Simulation summary

With r²SCAN+rVV10, we obtain for HfTe4 in P21/m a ρ of 6.90 g/cm3 and a cohesive energy (E$_{coh}$) of 3.91 eV per atom.
Calculations on a (013)-oriented CaMgPb surface in Pnma, orthorhombic with r²SCAN+rVV10 yield an E$_{surf}$ of 0.84 J/m².
Calculations on Ni$_2$Te$_3$O$_8$ in C2/c, monoclinic with r²SCAN yield a largest atomic magnetic moment of 1.63 μ_B, a net magnetization of 0.00 T and a magnetic energy difference ΔE = E$_{other}$ − E$_{FM}$ (lowest-energy other order) of -15 meV per magnetic atom.
Calculations on AgAlGeSe4 in I-4 with r²SCAN yield an average volume per atom of 25.4 Å^3/atom.
Calculations on NiRuS$_4$ in P2$_1$/c, monoclinic with r²SCAN yield a calculated electronic band gap of 0.49 eV.
With r²SCAN+U (on a learned potential's structures, which DFT didn't relax again where its forces were small, with any size correction from that potential's own relaxations), we obtain for calcite-type vanadium borate in R$\bar{3}$c, rhombohedral a hydrogen interstitial migration energy for three-dimensional diffusion of 1.24 eV.
With r²SCAN, we obtain for SrCu$_5$Ga$_7$ in Imm2, orthorhombic a bulk modulus B of 93 GPa.
With r²SCAN, we obtain for a (121)-oriented MnPd$_4$ surface in I4/m, tetragonal a DFT-r2SCAN adsorption energy of atomic hydrogen of -0.59 eV, a DFT-r2SCAN adsorption energy of atomic sulfur of -1.467 eV and a r2SCAN adsorption energy of H relative to that of S of 0.87 eV.
With r²SCAN for the defects, against the other code's G0W0 band edges, we obtain for Ba2ZnWO6 in Fm-3m a p-type doping limit above the G0W0 VBM of 1.59 eV and an n-type Fermi-level limit below the G₀W₀ conduction band edge of 0.69 eV.
With HSE, we obtain for RhBO3 in R-3c a calculated electronic band gap of 3.20 eV.
With the study of a defect (r²SCAN, against HSE06's band edges), we obtain for N incorporated on the O sublattice ($\mathrm{N_{O}}$) in Ca$_3$SiO in Pnma, orthorhombic a ΔE$_f$ of the defect at midgap under optimal growth conditions for its formation of -0.46 eV.
Calculations on Cd2ZnTe3 in Cc with r²SCAN+rVV10 yield an average volume per atom of 32.3 Å^3/atom.
With r²SCAN, we obtain for Cu$_3$O$_2$(BO$_3$) in P2$_1$/c, monoclinic a total magnetic moment per atom of 0.00 μB per atom.
Calculations on a (102)-oriented KGe$_3$AsP$_2$ surface in Pnma, orthorhombic with r²SCAN+rVV10 yield an E$_{surf}$ of 0.56 J/m².
Calculations on ordered Mg$_{0.75}$Zn$_{0.25}$Se in P$\bar{4}$3m, cubic with HSE yield a calculated direct band gap of 3.25 eV and a calculated band gap with SOC of 3.11 eV.
Calculations on a CePd5As(001) slab in P4/mmm, No. 123 with r²SCAN yield a work function of 5.17 eV.
With r²SCAN, we obtain for interstitial Cl in YTa2N4 in Cmcm (remark: with one N atom pushed out of its site) an effective volume of one added chlorine atom of 23.7 Å³.
Calculations on K$_{16}$Na$_{16}$(TeSeO$_2$)(TeO$_3$)$_{15}$ in P1, triclinic with HSE yield a calculated band gap with SOC of 4.28 eV.
With r²SCAN+U, we obtain for LiVSi$_2$O$_6$ in C2/c, monoclinic an O$_2$ release energy of 8.09 eV per molecule and a mass of O$_2$ liberated in step 1 per unit mass of starting material of 3.8 %.
Calculations on a (110)-oriented thortveitite-type calcium pyroarsenate surface with the study of adsorption in HSE06+D4 (starting from r²SCAN's structures) yield a H adsorption energy (HSE06+D4) of 0.789 eV.
Calculations on cesium sodium yttrium chloride (Cs$_2$NaYCl$_6$) in Fm$\bar{3}$m, cubic with G₀W₀@r²SCAN yield a calculated E$_g$^G₀W₀ of 8.45 eV.
With r²SCAN, we obtain for ThRu2Ge2 in I4/mmm a heat of formation of -0.74 eV per atom.
With RPBE, we obtain for the (21-31) surface of ZrTe in P-6m2 a RPBE adsorption energy of H of -0.78 eV, an OOH adsorption energy using the revised PBE functional of Hammer, Hansen and Nørskov of 2.162 eV and a RPBE adsorption energy of H relative to that of OOH of -2.94 eV.
With r²SCAN, we obtain for FeCo2Pb3 in Pmma (remark: 34% if the elements aren't told apart) a percentage of total facet area from the dominant form in the equilibrium morphology of 26 %.